Simulation summary

C dangling bond (backed by three C, a C on a Si site of the top layer) with added SH near the interface of SiO2 on the polar faces of 4H-SiC (model 4), distance from interface 1 1.1 Å, within 4H-SiC, (0001) Si-face in contact with SiO$_2$ by r2SCAN meta-GGA (remark: one site in one model; one charge is only metastable; a lower structure may be missing; the passivant also bonds to other atoms; its rebonding leaves an atom further out short of a bond; its depth differs with its charge; the same calculation in HSE06 missed its lab check) -> position of the +2/+1 charge transition level relative to the valence-band maximum of 4H-SiC -0.60 eV, position of the +2/0 charge transition level relative to the valence-band maximum of 4H-SiC -0.44 eV